DFT results

Within r2SCAN, T2-phase Ta5GeB2(101) (terminated by a half-occupied layer of Ta over Ta and B) is found to have a surface energy of 3.42 J/m2.
Within r2SCAN, AlCs3O3(100) (space group P2_1/c) (terminated by Cs over O) is found to have a surface energy of 0.18 J/m2.
AuLaO3(010) (space group Pbcm) (terminated by LaO2 over Au) was studied in r2SCAN, where its surface energy equals 0.93 J/m2.
Within r2SCAN, WTa3(110) (space group Cmmm) (terminated by a half-occupied layer of TaW over 2 Ta) is found to have a surface energy of 3.12 J/m2.
Within r2SCAN+rVV10, In2Ba3P4(110) (space group C2/c) (terminated by InP over Ba) is found to have a surface energy of 0.76 J/m2.
Within r2SCAN+rVV10, CrAuTe4(10-1) (space group P2/m) (terminated by a half-occupied layer of Au over Te) is found to have a surface energy of 0.57 J/m2.
Within r2SCAN, PdHf2(001) (space group I4/mmm) (terminated by a half-occupied layer of Pd over Hf) is found to have a surface energy of 1.77 J/m2.
The (100) surface of ScSi (space group Pnma) (ending in Sc over Si) was studied in r2SCAN, where its surface energy equals 1.92 J/m2.
Within r2SCAN, Al2Zn9Y3(123) (space group Immm) (terminated by 2 Zn over Zn) is found to have a surface energy of 1.21 J/m2.
Ag2CuPt3(10-11) (space group P-3m1) (terminated by a half-occupied layer of Cu over Pt) was studied in r2SCAN, where its surface energy equals 1.53 J/m2.
Within r2SCAN, Pd3Te2(10-11) (space group R32) (terminated by PdTe over Pd) is found to have a surface energy of 0.55 J/m2.
The (001) surface of MgAu2F8 (space group P21/c) (ending in F over F and Au) was studied in r2SCAN, where its surface energy equals 0.43 J/m2.
orthorhombic perovskite IrCaO3(001) (terminated by 2 O over O) was studied in r2SCAN, where its surface energy equals 1.60 J/m2.
triclinic NiBiO3(112) (terminated by O over O and 2 O) was studied in r2SCAN+U, where its surface energy equals 0.91 J/m2.
Within r2SCAN, Y3Si(001) (space group Pnma) (terminated by Si over Y) is found to have a surface energy of 1.25 J/m2.
ordered Y3PSe1.5S0.5(11-2) (space group C2/m) (terminated by Y6P2Se3S over Y6P2Se3S) was studied in r2SCAN, where its surface energy equals 0.72 J/m2.
Within r2SCAN+rVV10, Cd2Ba3As4(010) (space group C2/m) (terminated by Cd2Ba3As4 over Cd2Ba3As4) is found to have a surface energy of 0.87 J/m2.
Hf3Y4O12(01-1) (space group P-1) (terminated by 2 O over O) was studied in r2SCAN, where its surface energy equals 1.07 J/m2.
Within r2SCAN, Mn8La21C12Sb7(110) (space group Fm-3m) (terminated by 2 Sb over 2 La and 4 La) is found to have a surface energy of 1.01 J/m2.
PuRb2O2Cl4(001) (space group C2/m) (terminated by Rb over O) was studied in r2SCAN+rVV10, where its surface energy equals 0.19 J/m2.
Within r2SCAN, ordered Ba0.5Sr0.5TiO3(101) (space group P4/mmm) (terminated by a half-occupied layer of BaO over TiO2) is found to have a surface energy of 1.15 J/m2.
Within r2SCAN, InZn2Ca(100) (space group Pmma) (terminated by a half-occupied layer of Zn over CaZnIn) is found to have a surface energy of 0.87 J/m2.
HgSrGeSe4(110) (space group Ama2) (terminated by 2 Se over 2 Se and Hg) was studied in r2SCAN+rVV10, where its surface energy equals 0.40 J/m2.
Within r2SCAN+U, the (102) surface of Ba2YFe3O8 (space group P4/mmm) (ending in half a plane of FeO over Ba) is found to have a surface energy of 1.22 J/m2.